Simulation summary

Calculations on monoclinic Co<sub>7</sub>SnB<sub>16</sub>O<sub>32</sub> (space group C2, no. 5) with r2SCAN+U yield a vertical energy spacing from the valence band edge to the next band below of 1.88 eV, a smallest energy separation to the next band among states near the valence band maximum of 1.76 eV and a magnitude of the exchange splitting of the valence band edge of 0.00 eV.
Calculations on the (10-1) surface of monoclinic CuTiTe<sub>2</sub> (copper titanium telluride) (space group P2<sub>1</sub>/m, no. 11) with RPBE yield a DFT-RPBE adsorption energy E<sub>ads</sub> of O of -0.439 eV, an energy of adsorption of OOH (GGA-RPBE) of 2.88 eV and a relative adsorption energy E<sub>ad</sub>(O) − E<sub>ad</sub>(OOH) at the RPBE level of -3.32 eV.
With RPBE, we obtain for the (001) surface of tetragonal BaCu<sub>9</sub>Si<sub>4</sub> (barium copper silicide) (space group I4/mcm, no. 140) an energy of adsorption of CO (GGA-RPBE) of -0.76 eV.
With r²SCAN, we obtain for CaAgAsO4 (space group Pnma) an E<sub>f</sub> of -1.83 eV per atom.